| Compound | Symmetry | Functional | Result |
|---|---|---|---|
| SrSbBr | C2/m, monoclinic | r²SCAN+rVV10 | density 5.32 g/cm³; energy above competing phases -34 meV/atom; cohesive energy 3.73 eV/atom; states at Fermi level 0.01 per eV per atom |
| Y₃Pd₄ | R3̄, rhombohedral | r²SCAN | density 7.98 g/cm³; energy above competing phases -8 meV/atom; cohesive energy 5.04 eV/atom; states at Fermi level 0.39 per eV per atom |
| Th₂SI₂ | R3̄m, rhombohedral | rev-vdW-DF2 | density 7.87 g/cm³; energy above competing phases -6 meV/atom; states at Fermi level 0.52 per eV per atom |
| Ti₃SnO₈ | Cmmm, orthorhombic | r²SCAN | density 4.99 g/cm³; energy above competing phases 35 meV/atom; cohesive energy 6.26 eV/atom |
| thallium tetrachlorogallate | Pnma, orthorhombic | r²SCAN | density 3.84 g/cm³; energy above competing phases -76 meV/atom; cohesive energy 3.05 eV/atom |
| PrNdTe | I4/mmm, tetragonal | r²SCAN+rVV10 | density 7.54 g/cm³; energy above competing phases -26 meV/atom; states at Fermi level 0.77 per eV per atom |
| Sc3As2S | P-3m1 | r²SCAN | density 4.47 g/cm³; energy above competing phases 11 meV/atom; cohesive energy 5.24 eV/atom; states at Fermi level 0.29 per eV per atom |
| TlHfTe2 | R-3m | r²SCAN+rVV10 | density 8.64 g/cm³; energy above competing phases 65 meV/atom; cohesive energy 4.18 eV/atom; states at Fermi level 0.66 per eV per atom |
| CaGeN₂ | I4̄2d, tetragonal | rev-vdW-DF2 | density 4.43 g/cm³; energy above competing phases -131 meV/atom |
| LaFeB | I4/mmm | revTPSS | density 6.38 g/cm³; states at Fermi level 0.82 per eV per atom |
| La₂NiRhO₆ | P2₁/c, monoclinic | r²SCAN | density 7.29 g/cm³; energy above competing phases 4 meV/atom; cohesive energy 5.94 eV/atom |
| Na₂InAlS₄ | I4̄, tetragonal | r²SCAN | density 2.69 g/cm³; energy above competing phases 19 meV/atom; cohesive energy 3.74 eV/atom |